manganese tin antimonide (MnSnSb) (Fmmm)
functional: r2SCAN
unscreened intraband plasma energy: 4.17 eV
minimum principal-axis bare plasma energy ħω_p,min: 3.75 eV
lowest plasmon frequency: 15.48 eV
plasmonic quality factor −ε1/ε2 at 633 nm: 0.37
solar absorptance of an opaque sample: 32 %
visible light transmission (VLT) through a 10 nm film: 15 %

chromium tin selenide (CrSnSe3) (R-3)
functional: r2SCAN+rVV10
effective mass of conduction electrons within the a–b plane: 0.50 m_0
electron mass parallel to the c-axis: 0.72 m_0

palladium rhodium telluride (PdRh2Te2) (Ibam)
functional: r2SCAN
zz component of the Te electric-field-gradient tensor in its principal axis system: 11.4 ×10²¹ V/m²
electric field gradient asymmetry η at the tellurium nucleus: 0.82

scandium hafnium tantalum carbide (ScHfTa2C4) (P2/m)
functional: r2SCAN
shortest Ta–C bond length: 2.23 Å
shortest Hf–C bond length: 2.30 Å
shortest Sc–C bond length: 2.31 Å

ordered Rb0.5K0.5NpCl4 (P-1)
functional: r2SCAN+U
shortest Np–Cl bond length: 2.70 Å
shortest K–Cl bond length: 3.07 Å
shortest Rb–Cl bond length: 3.19 Å

C3H10Cd2N2Se2 (Cmc21)
functional: r2SCAN+rVV10
energy separation ΔE to the next valence band: 0.00 eV

C7H3NO4Pb (P21/c)
functional: r2SCAN + SOC
spin-splitting energy ΔE (VB): 0.00 meV
k-linear spin-splitting coefficient of the valence band: 0.00 eV Å
conduction-band spin splitting: 0.00 meV
spin-splitting coefficient αCB: 0.00 eV Å

silver gallium tin selenide (Ag2GaSnSe4) (I-4)
functional: r2SCAN+rVV10
mean Bader charge on silver atoms: 0.32 e
mean Bader charge on gallium atoms: 1.07 e
mean Bader charge on tin atoms: 1.05 e
mean Bader charge on selenium atoms: -0.69 e

intermetallic CsIn3 (I-4m2)
functional: HSE06
theoretical E_gap: 0.2 eV

bismuth palladium sulfide (BiPdS) (P213)
functional: r2SCAN
zz component of the Bi electric-field-gradient tensor in its principal axis system: 67.1 ×10²¹ V/m²
electric field gradient asymmetry η at the bismuth nucleus: 0.00
Bi quadrupolar coupling magnitude: 685 MHz
highest ν_NQR(Bi): 114 MHz
zz component of the S electric-field-gradient tensor in its principal axis system: 2.52 ×10²¹ V/m²
electric field gradient asymmetry η at the sulfur nucleus: 0.00

Ca2YPt4Ga3 (P-4m2)
functional: r2SCAN
density of states at the Fermi energy including spin-orbit interaction: 0.47 per eV per atom

MgTi2Pt2 (P4/mbm)
functional: r2SCAN
real permittivity ε′ at 633 nm: -0.74
imaginary permittivity ε″ at 633 nm: 23

Cu2PuO2(PO4)2 (C2/m)
functional: HSE06
theoretical E_gap: 3.1 eV

Mn3OF5 (C2/m)
functional: r2SCAN+U
K0: 101 GPa

calcium palladium arsenide (Ca2Pd4As3) (I-4m2)
functional: r2SCAN
Pd 4d PDOS per atom integrated over occupied states: 9.3
barycentre of the filled part of the Pd 4d band referenced to the Fermi energy: -3.13 eV
As 4s PDOS per atom integrated over occupied states: 1.7
barycentre of the filled part of the As 4s band referenced to the Fermi energy: -11.57 eV
As 4p PDOS per atom integrated over occupied states: 4.0
barycentre of the filled part of the As 4p band referenced to the Fermi energy: -3.61 eV

SnP15 (P-1)
functional: r2SCAN+rVV10
density of electronic states at εF: 0.12 per eV per atom